interstitial C atom close to the interface between SiO2 and 4H-SiC(1-100), 1.0 Å into the amorphous SiO2 from interface 2, bonded to 1 C + 3 Si at charge +2, bonded to 1 C + 2 Si at charge -2, Fermi level at the VBM of 4H-SiC, against graphite
functional: HISS
remark: one site in one model; includes a wider rearrangement of the stack; the defect moves or rebonds away from this site; not converged with the cell's size; not checked against measurements
defect formation energy E_f for q = 0: 1.24 eV